When Y3Co2In3 (Amm2, orthorhombic) is calculated with r2SCAN, the closest Co–In contact distance is 2.77 Å and the closest Y–Co contact distance is 2.89 Å.
When TiPd4Zn2Sn (P4/mmm, tetragonal) is calculated with r2SCAN, the closest Pd–Zn contact distance is 2.68 Å, the closest Ti–Pd contact distance is 2.68 Å and the closest Pd–Sn contact distance is 2.74 Å.
We ran r2SCAN+rVV10 on Tl2TcI2Cl4 (C2/m, monoclinic) and found that its closest Tc–Cl contact distance is 2.36 Å, its closest Tc–I contact distance is 2.73 Å and its closest Tl–Cl contact distance is 3.32 Å.
When La12Fe6Ge (Im-3, cubic) is calculated with r2SCAN, the shortest Fe–Fe bond length is 2.22 Å, the closest La–Fe contact distance is 2.91 Å and the closest La–Ge contact distance is 3.62 Å.
When CaIn6Ga (P4/mmm) is calculated with r2SCAN, the closest In–Ga contact distance is 3.13 Å, the shortest In–In bond length is 3.21 Å and the closest Ca–In contact distance is 3.36 Å.
We ran r2SCAN on RbKH2 (R-3m) and found that its closest K–H contact distance is 2.87 Å and its closest Rb–H contact distance is 2.97 Å.
We ran r2SCAN on K2NpF6 (Immm) and found that its closest Np–F contact distance is 2.20 Å and its closest K–F contact distance is 2.66 Å.
We ran r2SCAN on Cs2AlPu3O12 (R-3m, rhombohedral) and found that its closest Al–O contact distance is 1.90 Å, its closest Pu–O contact distance is 1.91 Å and its closest Cs–O contact distance is 3.23 Å.